ZnIr₃La₂P₄ in P-4m2, tetragonal / DFT (r2SCAN) / resistivity–mean free path product along the worst axis: 34.9 ×10⁻¹⁶ Ω m²
La6CoPd2 in P21/c / DFT (r2SCAN) / resistivity–mean free path product along the worst axis: 40.5 ×10⁻¹⁶ Ω m² / transport spin polarization Pt: 0.0 %